Crystal; Case; Theory; Remark; EB^F(Nb 3d, solid) − EB^V(Nb 3d, NbF5 gas) [eV]
Ti3AlC(001)/m-HfO2(001)/Ti3AlC(001) MIM structure; "added Nb atom (bonded to 4 O at 1.92 to 2.69 Å and 1 Al at 2.65 Å; 2.2 Å into the monoclinic HfO2(001) from the electrode's outer plane) at Nb on Hf's site (2.2 Å into the monoclinic HfO2(001) from the electrode's outer plane) in a stack"; PBEsol ΔSCF on r2SCAN geometries; "atoms' shifts narrowly missed their lab check; one small model of the interface; the stack's own moments are left out; a final state screened by an electron from the metal, up to 1 eV under the poorly screened one; the oxide's binding energies are probably too high"; -12.52